Computed values

At the HSE06 on r2SCAN geometries level, a Zn atom (bonded to 4 O; 2.97 Å from the defect) at interstitial H (charge -1; as a hydroxyl; nearest metals Zn at 2.5 Å, Ga at 2.8 Å, In at 2.9 Å, Zn at 3.0 Å and Ga at 3.1 Å) in a-InGaZnO₄ (cooling rate 270 K/ps) (remark: such values missed their lab check; a learned potential made the glass; metals trap two of the electrons, and in HSE06 such forms are almost never as stable as charge +1; includes a lasting rearrangement of the glass) shows a ⁶⁷Zn quadrupolar coupling constant C_Q of 22.3 MHz.

According to HSE06 on r2SCAN geometries, a Zn atom (bonded to 4 O; 2.62 Å from the defect) at interstitial H (charge -1; as H on metal; nearest metals In at 1.8 Å, Ga at 2.4 Å, Zn at 2.6 Å, Zn at 2.7 Å and Ga at 3.3 Å) in In-Ga-Zn oxide (amorphous, 1:1:4 metal atomic ratio) (remark: such values missed their lab check; a learned potential made the glass; usually not the lowest form at this charge) has a ⁶⁷Zn quadrupolar coupling constant C_Q of 17.4 MHz.